Calculated properties

Q: What does TASK on r2SCAN geometries give for GaAlAs2 (P-4m2) with a substitutional Zn concentration of 6.8×10²⁰/cm³ (6.25% of Ga lattice sites) (ordered alloy, periodically repeated neutral dopants, lattice constants fixed at the undoped r2SCAN values, no SOC) (remark: not checked against measurements)?
A: The dopant scattering potential for holes (rms matrix element times cell volume, between states 0.55 Å⁻¹ apart and 0.21 eV from the band edge) is 9 eV Å³.

Q: What does r2SCAN+rVV10 give for SiHMe3 adsorbed on hydroxylated monoclinic HfO2(001), with 7.6 bridging OH per nm² (molecular adsorption, coverage 0.95 nm⁻²)?
A: The deformation energy of the surface is 0.10 eV, the deformation energy of the adsorbate is 0.04 eV, the interaction energy of the deformed adsorbate and surface is -0.84 eV and the nonlocal dispersion term of the adsorption energy is -0.36 eV.

Task: estimate the r2SCAN+rVV10 result for sodium and aluminum co-doped ZnO, hexagonal BN-like polymorph with planarity enforced, 8.33% and 8.33% of cation sites respectively (zero stress, one Zn40Na4Al4O48 special quasirandom structure (SQS)) (remark: not checked against measurements).
Answer: energy relative to the wurtzite phase 63.0 meV per formula unit

Q: What does harmonic transition-state theory on RPBE//rev-vdW-DF2 give for HCOOH(ads) → CHOH(ads) + O(ads) on Ru(0001) at a CH2CHCH2 precoverage of 2.9 nm⁻² (A = 1.02 nm²)?
A: The log10 of the forward rate constant in s⁻¹ (200 °C) is 1.7, the log10 of the forward rate constant in s⁻¹ (300 °C) is 3.6 and the log10 of the forward rate constant in s⁻¹ (400 °C) is 4.9.

Task: estimate the DD-r2SCAN result for W on In's site next to interstitial O in bixbyite In2O3 (space group Ia-3) (in its lowest form at each charge) (remark: not checked against measurements).
Answer: lowest principal value of the elastic dipole (positive if it expands the crystal) (charge +3, Fermi level at the valence band top) 4.6 eV, middle principal value of the elastic dipole (positive if it expands the crystal) (charge +3, Fermi level at the valence band top) 8.4 eV and highest principal value of the elastic dipole (positive if it expands the crystal) (charge +3, Fermi level at the valence band top) 11.2 eV

Task: estimate the r2SCAN+rVV10 result for the removal of one surface atom as Rh(g) on Br/Rh(111) with 1.3 Br atoms nm⁻² adsorbed on the originally clean surface (cell area 0.75 nm²) (remark: not checked against measurements; an upper bound; its electronic state is in doubt; r2SCAN+rVV10's magnetism here may be an artefact).
Answer: removal energy (at the easiest site found, with any ligands taken from the surface) 7.08 eV

Q: What does HSE06 on r2SCAN+rVV10 geometries give for Hf0.5Zr0.5O2 in the tetragonal P42/nmc phase with 12.5% cerium substitution on the cation sublattice (on a (001) polar-phase template at -2% epitaxial strain, in its own energetically favored orientation, one Hf14Zr14Ce4O64 quasirandom configuration) (remark: not checked against measurements)?
A: The highest filled level relative to the polar Pca21 film's (aligned at the anions) is -0.17 eV and the lowest empty level relative to the polar Pca21 film's (aligned at the anions) is -0.12 eV.

Q: What does RPBE ΔSCF on r2SCAN+rVV10 geometries give for a surface Ti atom (bonded to 5 N, and to Co of the adsorbate; level with the adsorbate-free surface's top heavy atom) beside the adsorbed product of the step CCTBA → CO* + C11H10Co2O5* (CCTBA dissociates at its Co-C bond) on pristine TiN(100) (areal coverage of 0.86 per square nanometer) (remark: its lab check passed, but had no case like this; its calibration, in a metal, may not carry over; the product may have lower forms)?
A: The core-level Ti 2p3/2 binding energy (from the Fermi level, calibrated to one measured line) is 454.98 eV.

Task: estimate the r2SCAN on r2SCAN+rVV10 geometries result for a surface O atom (bonded to H and Si, and to W of the adsorbate; donating an H bond to O; 0.2 Å below the adsorbate-free surface's top heavy atom) beside the adsorbed product of the step O-WCl4* + NH3 → O-WCl3(NH2)* + HCl (earlier: WCl5 binds at O-H and loses Cl as HCl) on OH-terminated α-cristobalite SiO2(101) bearing 4.9 single Si–OH groups per square nanometer (areal coverage of 0.61 per square nanometer) (remark: the product may have lower forms).
Answer: Bader charge of O (ground state) -1.47 e and Bader charge of O (with the core hole, counting its charge) -0.90 e

Q: What does hybrid DFT (HSE06) give for a complex of Li at an interstitial site and a Mn dopant on a Ga site in α-GaN (charge +1, spin 2, about C1 symmetry, nucleus: Ga with 4 N at 1.94 to 1.96 Å, 3.14 Å from the atom with the most spin) (remark: the isotropic part lacks core polarization)?
A: The isotropic ⁶⁹Ga hyperfine coupling a is 13.7 MHz and the axial ⁶⁹Ga hyperfine coupling b (A∥ = a + 2b) is 1.01 MHz.

Q: What does r2SCAN+rVV10 give for the TiN/o-HfO2/TiN stack in short circuit ((001)-oriented Pca2_1 film, Ti-terminated (111) electrodes) (8 cation planes thick, rock-salt TiN strained to fit the film, abrupt single-domain model, polarization counted from cubic fluorite, with 1 O added for each outermost cation at its top interface) (remark: not checked against measurements; such voltages were far off in lab checks, mostly with the wrong sign)?
A: The built-in voltage (top electron barrier minus bottom, at zero displacement field) is -0.03 V.

Task: estimate the one-shot HSE06 on r2SCAN+rVV10 orbitals and geometries result for an isolated slab with 6 metal-atom layers built from bulk ferroelectric Pca21 ZrO2 in the (001) orientation (polar axis c, each 1 by 2 cell of 53 Å² takes up 2 OH⁻ on the positive face and as many H⁺ on the negative, and has 1 O vacancy plus mid-film doping with 2 Ga for Zr) (remark: not checked against measurements; the doped film is only metastable; includes a rearrangement of a face).
Answer: solution energy (taking up β-Ga2O3 and giving off monoclinic ZrO2) 0.638 eV per Ga